First-principles data

We ran r²SCAN on a potassium interstitial defect in C6CoN6Y in #194 and found that its interstitial potassium binding energy is 0.87 eV, its insertion voltage V_ins (one K atom added) is 0.87 V, its relaxation volume of one K interstitial is 10.4 Å³ and its Δμ_tot of the cell upon incorporation of a single K atom is 1 μ_B.

We ran r2SCAN+rVV10 on a potassium interstitial defect in Hg2MgSSe2 in #36 (remark: may include the filling of a band, with the framework broken) and found that its interstitial potassium binding energy is 0.38 eV.